DFT results

crystal  case  method  remark  result
pristine monoclinic HfO2(-111)  one impact of a neutral 25 eV Ar atom, θ = 30°, impact parameters 1.97 Å to O at 1.0 Å below the top and 0.48 Å to Hf at 1.5 Å below the top, T = 0 K, depth z positive into the slab from the highest host atom, z < 0 above it  r²SCAN molecular dynamics  one trajectory, not a mean  depth of the projectile (at 1.2 fs) -3.20 Å; depth of the projectile (at 7.1 fs) -2.64 Å; depth of the projectile (at 13 fs) -2.08 Å; depth of the projectile (at 18.9 fs) -1.52 Å; depth of the projectile (at 24.9 fs) -0.96 Å; depth of the projectile (at 30.9 fs) -0.44 Å
amorphous SiO2 with 4.1 OH per nm²  reaction O-H* + O-Sn(iPr)(NMe2)2* → (O)2Sn(iPr)(NMe2)* + HNMe2 (later ligand exchange; following O-H* + Sn(iPr)(NMe2)3 → O-Sn(iPr)(NMe2)2* + HNMe2; the grafted Sn is bonded to one O of the surface), 1.45 nm² cell  HSE06-D3(BJ)//r²SCAN+rVV10 with a ωB97M-V cluster correction  not checked against measurements; may be largely strain; one patch of a glass that a learned potential made  reaction energy (to the separated products) 0.45 eV; reaction energy (to the adsorbed products, before desorption) -0.27 eV; desorption energy of the gaseous product 0.73 eV